r²SCAN run on ScTiCu4Al2 intermetallic in P4/mmm, neutral vacancy on the Sc sublattice (V(Sc)), 32-atom simulation cell finished: average DOS within approximately ±0.4 eV of the Fermi level = 0.399 states/eV per atom
WC run on Nb5S2 in P-1, neutral Nb vacancy (4-fold site), 28-atom cell finished: average DOS within approximately ±0.4 eV of the Fermi level = 0.749 states/eV per atom
r²SCAN run on gamma-MoC in P-6m2, Na substituting for Mo, 1 in 18 finished: average DOS within approximately ±0.4 eV of the Fermi level = 0.293 states/eV per atom
HISS run on Sr2MgPd3Ge4 in P-4m2, neutral Mg-on-Ge antisite (site 1 of 3), 30-atom cell finished: average DOS within approximately ±0.4 eV of the Fermi level = 0.363 states/eV per atom